compound & case & theory & remark & ³¹P Fermi contact hyperfine constant [MHz] & axial hyperfine parameter b of phosphorus-31 (with A∥ = a + 2b) [MHz] \\
\hline
gallium monophosphide (GaP) & Ga-site Zn complexed with a P vacancy defect, charge +1, spin 1/2, about C3v symmetry, nucleus: P with 4 Ga at 2.32 to 2.39 Å, 2.32 Å from the atom with the most spin, mean of 3 alike & HSE06 hybrid DFT & this charge is never the stable one; the isotropic part lacks core polarization & 9.02 & 7.46 \\